Within LAK on r²SCAN geometries, an O atom (bonded to 1 Ga and 3 Zn at 1.88 to 2.05 Å) in amorphous gallium zinc oxide with an atomic Ga:Zn ratio of 1:2 (quenched structure 2, no defects) (remark: such values missed their lab check; a learned potential made the glass; the sign means little, as η is near 1) is found to have a quadrupole coupling C_Q of ¹⁷O of 2.25 MHz.
Within rev-vdW-DF2, the band of the symmetric C-H stretch of CH2 bonded to C and N (2 modes per cell) at the reacting site after the step O-H* + Hf(NEtMe)4 → O-Hf(NEtMe)3* + HNEtMe on (OH + H)/Ge(100)-(2×1) with one pair on every dimer and all pairs oriented alike along the row (slab model with a cell area of 1.3 nm²) (remark: not checked against measurements; the product may have lower forms) is found to have an infrared intensity (per cell, field normal to the surface) of 14 km/mol.
the product complex of the gas-phase protolysis Al(CH3CH(CH3)O)(CH3)2 + HI → Al(CH3)2I + CH3CH(CH3)OH (singlet spin state) was studied in PBE0-D3(BJ)//ωB97X-D3(BJ) (remark: not checked against measurements), where its enthalpy at 298 K relative to the separated reactants equals -126.7 kJ/mol.
Within r²SCAN+rVV10, a Cl atom (bonded to Hf) of intact adsorbed HfCp2Cl2 on bare Cu(111) (coverage 1.14 per nm²) is found to have a bond length Cl-Hf of 2.40 Å and a height above the adsorbate-free surface's top heavy atom of 6.1 Å.
wurtzite-structure GaN containing 25 at.% magnesium and 12.5 at.% niobium relative to total cations (zero stress, one Ga30Mg12Nb6N48 special quasirandom structure (SQS), single-domain) was studied in HSE (remark: the same calculation in r2SCAN+rVV10 missed its lab check), where its piezoelectric constant d33 equals 6.5 pm/V, its piezoelectric constant d31 equals -2.5 pm/V, its piezoelectric constant d15 equals -2.8 pm/V and its piezoelectric constant d33,f of a clamped film (along c) equals 4.53 pm/V.
Within ωB97M-V/SMD//B3LYP-D4, the aqueous cleavage of the Sn-O bond of Sn(OH)3-OGa(OH)2(H2O) (a cluster model of an oxide of In, Ga, Zn or Sn, such as IGZO or ITO) by HF with H3O⁺ (pathway with the new ligand coordinating to the metal first, 3 additional explicit waters, preformed etchant complex at 1 mol/L) (remark: this method missed its lab check; in ωB97M-V/SMD it lies below a neighboring minimum, so is no barrier from that side; includes the metal's uptake of water; the metal may hold too few waters; forms with a further bridge, which can be much lower, were left out) is found to have a Gibbs energy of the second transition state relative to the separated reactants (2 H transfers, 25 °C) of -67.6 kJ/mol.
Within r²SCAN + harmonic transition-state theory, a Si dangling bond (backed by three C) near the interface of SiO2 on the polar faces of 4H-SiC (0.8 Å into the 4H-SiC from interface 1, the Si face, (0001), of 4H-SiC against SiO2, total charge 0, reaction: Si• + H2O → Si-OH + H) (remark: one path at one site in one model; the released atom ends up bonded, not free; only H's modes are counted, with one too many at the saddle; no tunnelling; not checked against measurements) is found to have a kinetic isotope effect on the forward rate, hydrogen over deuterium (at 125 °C) of 1.4, a kinetic isotope effect on the forward rate, hydrogen over deuterium (at 400 °C) of 1.2, a kinetic isotope effect on the reverse rate, hydrogen over deuterium (at 125 °C) of 1.0 and a kinetic isotope effect on the reverse rate, hydrogen over deuterium (at 400 °C) of 1.0.
Pd on Si's site in diamond cubic Si (Fd-3m) (in its lowest form at each charge) was studied in HSE (remark: the spin is unsure), where its relaxation volume (charge -1, Fermi level at the valence band top) equals -2.1 Å³, its relaxation volume (charge -1, Fermi level at the conduction band bottom) equals 0.8 Å³, its slope of the formation energy with tensile biaxial strain in the (001) plane (charge -1, Fermi level at the valence band top, minimum over orientations) equals -108 meV/%, its slope of the formation energy with tensile biaxial strain in the (001) plane (charge -1, Fermi level at the valence band top, maximum over orientations) equals 78 meV/%, its slope of the formation energy with tensile strain under uniaxial stress along [110] (charge -1, Fermi level at the valence band top, minimum over orientations) equals -102 meV/% and its slope of the formation energy with tensile strain under uniaxial stress along [110] (charge -1, Fermi level at the valence band top, maximum over orientations) equals 37 meV/%.
Within ωB97M-V//ωB97X-D3(BJ), gaseous Ru(Me-amd)2(CO) (name: carbonylbis(N,N'-dimethylacetamidinato)ruthenium) is found to have a Ru 4d share of the extra electron's orbital in the rearranged anion of 78 %, a Ru 5s share of the extra electron's orbital in the rearranged anion of 17 % and a root-mean-square radius of the extra electron's orbital in the rearranged anion of 1.4 Å.
Within CCSD(T)//ωB97X-D3(BJ), the gas-phase dissociative ionization e⁻ + Al(iBu)Cl2 → Al(iBu)Cl + Cl⁺ + 2 e⁻ (remark: not checked against measurements) is found to have a thermochemical threshold energy at 0 K of 18.00 eV.
aqueous [WO2(OH)2(H2O)2] (octahedral, singlet) was studied in B3LYP-D4/C-PCM with 12 explicit outer waters, where its mean bond length from W to oxo equals 1.749 Å, its mean bond length from W to hydroxide equals 1.935 Å, its mean bond length from W to water equals 2.311 Å, its mean number of hydrogen bonds donated to the outer waters equals 5.3 and its mean number of hydrogen bonds accepted from the outer waters equals 5.3.
SrNi2P2 (I4/mmm, No. 139) (cell and coordinates from the r²SCAN meta-GGA) was studied in GGA-PBEsol, where its mean Fermi velocity equals 5.12 ×10⁵ m/s.